Calculated properties

The etch step (*N)(*O)2Si(NH2) + HF(g) → (*O)2SiF(NH2) + *NH (HF breaking the Si-N back bond, with a neighbouring group of the surface as the proton's relay) on amorphous Si2N2O with 1.7 × 10¹⁴ NH2/cm², 3.4 × 10¹⁴ OH/cm² and 3.4 × 10¹⁴ NH/cm² (Si center, neighbors before reaction O (1.63 Å), O (1.64 Å), N (1.71 Å) and N (1.72 Å), scission of the 1.72 Å bond, 1.18 nm² cell) was studied in HSE06-D3(BJ)//r2SCAN+rVV10 (remark: not checked against measurements; its edge-sharing tetrahedra may be unusually reactive; one patch of a glass that a learned potential made; one site of one small amorphous model; the surface is metastable, as it has a lower form), where its reaction energy (from the separated reactants to the product) equals -0.42 eV.

Within r2SCAN+rVV10//rev-vdW-DF2, N(CH3)3* → CH3N(CH2)CH3* + H* on the Al-terminated NiAl(100) surface (remark: not checked against measurements) is found to have a reaction energy (each species adsorbed separately) of -0.79 eV.

AlH(Me-amd)* → AlH* + Me-amd* on RuAl(110) (Al/Ru termination) (Me-amd: N,N'-dimethylacetamidinate) was studied in optB88-vdW//rev-vdW-DF2 (remark: this method puts whole depositions too far uphill), where its reaction energy (each species adsorbed separately) equals 0.72 eV.

The reaction CoCp2 → Co(C5H5)* + C5H5* (dissociative adsorption) on pristine Mo(110) surface (1.12 nm² supercell) was studied in rev-vdW-DF2//r2SCAN+rVV10 (remark: not checked against measurements), where its reaction energy (from the separated reactants to the product) equals -4.89 eV.